Computed values

solid Ti(C9H18N2O)2 (C9H18N2O has SMILES CC1(C)C[N-]CCOCC[N-]C1), molecular crystal, sp. gr. P21/c, Z(primitive) = 4, assumed isotypic with the Zr analogue
functional: r2SCAN+rVV10//rev-vdW-DF2
remark: the same calculation in rev-vdW-DF2 missed its lab check on differences between like compounds
static sublimation energy (no vibrations): 145.6 kJ/mol
sublimation enthalpy at 298 K (estimated as the static energy minus 2RT): 140.6 kJ/mol

solid Zr(C5H5)2(CH3Se)2 (CH3Se has SMILES C[Se-]), molecular crystal, space group P41212, 4 formula units per primitive cell, hypothetical packing copied from the Hf analogue
functional: r2SCAN+rVV10//rev-vdW-DF2
remark: the same calculation in rev-vdW-DF2 missed its lab check on differences between like compounds
static sublimation energy (no vibrations): 127.9 kJ/mol
sublimation enthalpy at 298 K (estimated as the static energy minus 2RT): 123.0 kJ/mol